Simulation summary

## MgCd5Pt4Au2 [I4/mmm]
r2SCAN meta-GGA results
formation energy: -0.41 eV per atom

## LuScGe2O7 [No. 5]
r2SCAN+rVV10 results
formation energy: -2.84 eV per atom

## As4O7 [P-1]
MACE-MPA-0+D3(BJ) (machine-learned potential) results
formation energy: -1.28 eV per atom

## Sc2YN3 [P-3m1]
r2SCAN meta-GGA results
formation energy: -2.10 eV per atom

## Mg2YSbO6 [No. 148]
SevenNet-l3i5 (machine-learned potential) results
formation energy: -2.50 eV per atom

## PbCdSn2Te4 [No. 10]
BEEF-vdW results
formation energy: -0.32 eV per atom

## K2PbTiTe4 [No. 10]
SevenNet-0 (machine-learned potential) results
formation energy: -0.81 eV per atom

## YSc6GaN8 [Cmmm]
DFT (PBEsol) results
formation energy: -1.75 eV per atom

## LaYSeS [No. 160]
PET-MAD-S 1.6 (machine-learned potential) results
formation energy: -2.27 eV per atom

## RuWN [No. 74]
BEEF-vdW results
formation energy: 0.19 eV per atom

## Cs2SeS2 [No. 36]
DFT-LDA results
formation energy: -0.94 eV per atom

## Ru4CuPtAl6 [C2/m]
HSE06 hybrid DFT results
formation energy: -0.96 eV per atom

## Ti2WSi2 [No. 127]
DFT (PBEsol) results
formation energy: -0.74 eV per atom

## SrPtGa2 [No. 166]
r2SCAN meta-GGA results
formation energy: -0.75 eV per atom

## HfSnS2Te2 [No. 156]
mBEEF results
remark: doubtful: it includes the strain energy of another functional's geometry
formation energy: -0.71 eV per atom

## FrRb3Br4 [No. 65]
DFT (PBEsol) results
formation energy: -1.84 eV per atom

## Cs2CaMgP2 [No. 115]
r2SCAN meta-GGA results
formation energy: -0.87 eV per atom

## CuGa3As2Te2 [No. 115]
SCAN+rVV10 results
formation energy: -0.29 eV per atom

## Ta2NbAu6Ga3 [Cmmm]
r2SCAN meta-GGA results
formation energy: -0.08 eV per atom

## B4PBiSb2 [No. 160]
N12 results
formation energy: 0.39 eV per atom

## LiCaTeI [No. 160]
DFT (PBEsol) results
formation energy: -1.31 eV per atom

## Ta3NbSe8 [R-3m]
HSE06+D3(BJ) results
formation energy: -0.89 eV per atom

## TaNb2W2Mo [No. 38]
DFT (PBEsol) results
formation energy: -0.09 eV per atom

## In3PAs2 [No. 139]
r2SCAN meta-GGA results
formation energy: -0.13 eV per atom

## Sb3Al3N2As4 [No. 156]
HSE06 hybrid DFT results
formation energy: 0.07 eV per atom

## BaMg4La [F-43m]
PET-OMat-S (machine-learned potential) results
formation energy: -0.06 eV per atom

## In5Al2AsSb6 [No. 160]
PET-OMAD-S (machine-learned potential) results
formation energy: -0.10 eV per atom

## AgZr6Al [No. 123]
r2SCAN meta-GGA results
formation energy: -0.15 eV per atom

## majindeite (Mg2Mo3O8)
DFT (PBEsol) results
remark: doubtful: the cells may differ in a second way, such as a distortion that only some of them made, so their differences needn't come from the stated change
formation energy: -2.25 eV per atom

## TiSeHI [No. 160]
PET-OMat-S+D3(BJ) (machine-learned potential) results
formation energy: -0.87 eV per atom

## TiRhAs [No. 189]
r2SCAN meta-GGA results
formation energy: -0.92 eV per atom

## Ti2CuAl [No. 38]
rev-vdW-DF2 results
remark: doubtful: it includes the strain energy of another functional's geometry
formation energy: -0.19 eV per atom